## Sn2SiGe3 (P3m1, no. 156)
r²SCAN+rVV10 results
E_form: 0.10 eV/atom

## Fe3GaBi (R-3m, no. 166), +1.6% biaxial (0001) strain at constant perpendicular cell length
DFT (PBE) results
electronic density of states near the Fermi level (within about 0.2 eV): 0.633 states/eV per atom
near-EF spin polarization: -10.00 %
highest spin magnetic moment among all atomic sites: 2.287 μB
E(ε) − E(0): 4.723 meV atom⁻¹
mean in-plane stress (negative in compression): 3.179 GPa

## Sr2TiNbO6 (P4/mmm, no. 123), +1.2% (110) biaxial strain
WC results
V/N: 12.7 A^3/atom

## Co4GeSi (Pmc21, no. 26), magnetic ordering: ferromagnetic
r2SCAN meta-GGA results
computed band gap Eg: 0.00 eV

## Ga6AlP7 (R3m, no. 160)
PET-MAD-S 1.6 (machine-learned potential) results
E_form: -0.55 eV/atom

## tungsten(IV) sulfide, 2D slab
DFT (PBE) results
electron affinity: 3.90 eV

## PdPtGe2 (Pmn21, no. 31)
LDA (VWN) results
electronic density of states near the Fermi level (within about 0.2 eV): 0.284 states/eV per atom

## Li5TaO5 (C2/m, no. 12), uniaxial strain ε = -0.8% along [100]
DFT (PBE) results
E(ε) − E(0): 0.373 meV atom⁻¹
uniaxial stress (tension positive): -1.159 GPa

## CdHgSe2 (P-4m2), -1.5% biaxial strain in the (001) plane
DFT-LDA results
remark: without LO-TO splitting
top zone-centre optical mode: 196 cm-1

## In2GaAs3 (I-4m2, no. 119), -0.8% (001) biaxial strain
PET-OMat-S (machine-learned potential) results
V/N: 27.4 A^3/atom

## InGa3N3As (P3m1)
DFT-LDA results
E_form: -0.30 eV/atom

## rock-salt PbTe (Fm-3m)
WC results
computed Eg^dir: 0.644 eV
experimental value: smallest direct gap 0.32 eV (rocksalt, 300 K, direct)

## Sr3Hf2SnO9 (P4/mmm), at 7.5 GPa
HSE06@PBE results
computed band gap Eg: 5.21 eV

## Ca2BiTaO6 (P4/mmm)
r2SCAN meta-GGA results
remark: doubtful
electronic density of states near the Fermi level (within about 0.2 eV): 0.100 states/eV per atom

## In2GaAl4P7 (Imm2, no. 44), +1% (001) biaxial strain
DFT (PBE) results
length of lattice vector a: 4.017 Å
b: 28.13 Å
c lattice constant: 5.580 Å
crystal density: 3.287 g/cc
average nearest-neighbor distance: 2.415 Å
shortest bond length from In to its first coordination sphere: 2.542 Å

## Sr2ZrSnO6 (I4/m, no. 87)
r2SCAN meta-GGA results
V/N: 13.6 A^3/atom